Task: estimate the DFT (PBEsol) result for Pd2Ni6GeSi7 in Pm (ε_[010] = -1.5%, uniaxial) (remark: doubtful).
Answer: energy difference ΔE with respect to the unstrained lattice 1.236 meV per atom

Task: estimate the DFT (PBEsol) result for TaNbO5 in Pm (+0.8% isotropic strain within the (001) plane).
Answer: energy difference ΔE with respect to the unstrained lattice 2.498 meV per atom and average in-plane stress (σ_xx + σ_yy)/2 (tensile > 0) 3.649 GPa

Q: What does PET-OMAD-S (machine-learned potential) give for Sn3GeSi2N8 in Pm (-2.25% isotropic strain within the (001) plane)?
A: The energy difference ΔE with respect to the unstrained lattice is 10.50 meV per atom and the average in-plane stress (σ_xx + σ_yy)/2 (tensile > 0) is -5.663 GPa.

Q: What does DFT (PBE) give for NbMoRuCo in Pmmm (+2.4% biaxial strain in the (001) plane, other dimensions held) (remark: doubtful)?
A: The energy difference ΔE with respect to the unstrained lattice is 24.94 meV per atom.